DFT results

borosilicate glass with four B to 15 Si (modelled as Si30B8O72), reaction Si-O + H2O → Si-OH + H-O of one molecule with one Si-O bond, at one 1.63 Å bond picked as typical, with the attacked Si bonded to 4 O, and the leaving O to 2 Si at an angle of 140° to the bond by r2SCAN+rVV10 (remark: barely checked against measurements; the glass is a bond-switching model; probably about 0.2 eV too low, to judge by coupled cluster on molecules) -> transition-state energy (relative to the free gas and the empty glass) 1.26 eV, activation barrier (from the molecule's lowest state beside the bond) 1.75 eV
amorphous Si3N4 with 4.3 NH2 and 4.3 NH per nm², reaction N-H* + Hf(MeCp)2Me(OMe) → N-Hf(MeCp)2(OMe)* + CH4 (Hf(MeCp)2Me(OMe) = methoxo(methyl)bis(methylcyclopentadienyl)hafnium), 1.16 nm² cell, gas at 10 Pa by transition-state theory on ωB97M-V//r2SCAN+rVV10 (remark: r2SCAN+rVV10 missed its lab check on sticking probabilities; its edge-sharing tetrahedra may be unusually reactive; one patch of a glass that a learned potential made; the slab has a lower form; with estimated vibrations) -> log10 of the rate constant of the reaction from the adsorbed state in s⁻¹ (250 °C) 1.0
a shorted capacitor of wurtzite AlN (0001) between Co(0001) electrodes, 8 cation planes thick, hcp Co strained to fit the film, abrupt single-domain model, at the interface that the polarization points away from by r2SCAN+rVV10 (remark: not checked against measurements; an electrode reconstructed) -> distance from the film's outermost cations to the electrode's first plane 2.51 Å, buckling of the electrode's first plane 0.20 Å, Bader charge of the nearer half of the electrode 3.44 e/nm², mean magnetic moment in the electrode's first plane 1.83 μB, mean Bader charge of the film's outermost N -2.12 e, greatest height of the film's N beyond its outermost cations 0.70 Å
Al(CH3)Cl2 adsorbed on Rh(211) by r2SCAN+rVV10//rev-vdW-DF2 (remark: the same calculation in rev-vdW-DF2 missed its lab check; some starts fell apart, so it may be short-lived; the slab's lower magnetic state isn't used) -> adsorption energy (negative if bound) -3.30 eV, formation energy (against Al(s), CH4(g), HCl(g) and H2(g)) -4.85 eV
GaAs (F-43m) with O on 3.12% of the As sites (6.9×10²⁰ cm⁻³), periodic array of neutral dopants, at the undoped r2SCAN lattice, no spin-orbit coupling by HSE06 on r2SCAN geometries (remark: not checked against measurements; its carriers are neither clearly free nor bound) -> shift of the valence band edge on doping (aligned at the host's cores) -0.079 eV, spectral weight kept by the valence band edge 92 %, share of the valence band edge on O 1.0 %
the reaction MoCl5* → MoCl4* + Cl* on Si-terminated Mo5Si3(110) by rev-vdW-DF2 (remark: this method puts whole depositions too far uphill; a bond is so stretched that an adsorbate may be little more than its pieces) -> reaction energy (each species adsorbed separately) -1.13 eV
underdense amorphous InGaZnO4 of density 5.53 g/cm³, In atom (with a share of the trapped electrons; neighbours O at 2.11, 2.13 and 2.41 Å; nearest metal Zn at 2.61 Å; 4.38 Å from the defect) at interstitial H (charge -1; as a hydroxyl; nearest metals Zn at 2.5 Å, Zn at 2.5 Å, Zn at 2.7 Å, Zn at 3.2 Å and Zn at 3.6 Å) by DFT (r2SCAN) (remark: a learned potential made the glass; it may ionize in a larger cell; metals trap two of the electrons, and in HSE06 such forms are almost never as stable as charge +1; includes a lasting rearrangement of the glass) -> gain of s electrons in the atom's sphere (relative to the same atom without the defect) 0.23
silylated SiO2 (α-cristobalite, (101) face) with 2.4 –OSi(CH₃)₃ and 2.4 residual OH per nm², surface C atom (bonded to 3 H, and to F of the adsorbate; 0.9 Å below the adsorbate-free surface's top heavy atom) beside reacted F2 (split into F (on Si) and CH3F (with CH3 from the slab, with no bond to the surface)), 0.61 nm⁻² coverage by HSE06 ΔSCF on r2SCAN+rVV10 geometries (remark: its lab check passed, but had no case like this; one of several forms of this termination; other products may be lower) -> core-level C 1s binding energy (from the vacuum level of the adsorbate-free surface, calibrated to one measured line) 292.14 eV
the reaction CH3CC* → CH2CC* + H* on Al-terminated θ-CuAl2(001) by harmonic transition-state theory on r2SCAN+rVV10//rev-vdW-DF2 (remark: the same calculation in rev-vdW-DF2 missed its lab check on barriers; the surface itself rearranges) -> log10 of the forward rate constant in s⁻¹ (200 °C) 2.2, log10 of the forward rate constant in s⁻¹ (300 °C) 4.2, log10 of the forward rate constant in s⁻¹ (400 °C) 5.6, log10 of the backward rate constant in s⁻¹ (300 °C, per site at unit coverages) 4.5
a-GaZnO (Ga:Zn = 1:5), O atom (neighbours Zn at 1.89 Å (which has 3 O), Zn at 1.99 Å (3 O), Zn at 1.99 Å (4 O), Zn at 2.05 Å (4 O); 2.97 Å from the defect) at an O vacancy (charge +1; the missing O was bonded to 5 Zn; nearest metals Zn at 2.2 Å, Zn at 2.2 Å, Zn at 2.3 Å, Zn at 2.4 Å and Zn at 2.7 Å) by DFT (r2SCAN) (remark: not checked against measurements; a learned potential made the glass; it may ionize in a larger cell; this form is never the stable one in HSE06) -> isotropic ¹⁷O hyperfine coupling -76.0 MHz, principal ¹⁷O hyperfine value (smallest in size) -67.0 MHz, principal ¹⁷O hyperfine value (middle in size) -67.0 MHz, principal ¹⁷O hyperfine value (largest in size) -95.0 MHz
reaction of the OH⁻ anion with GeH(GeH3)2–SiH3 (model compound for SiGe) that cleaves the Ge–Si linkage in water, direct mechanism with no adduct intermediate, 3 additional explicit waters, etchant concentration 1 mol/L by ωB97M-V/C-PCM//B3LYP-D4 (remark: this method missed its lab check; no saddle was found, so a constrained structure stands in for it) -> Gibbs energy of the first transition state relative to the separated reactants (Ge-O forms and Ge-Si breaks, 25 °C) 115.1 kJ/mol
step with initial state cyclo[CCCH(O)CCHCH]* and final state CCHCHCCCHO* on Mo (111) by RPBE//rev-vdW-DF2 -> activation barrier from the adsorbed reactant 0.30 eV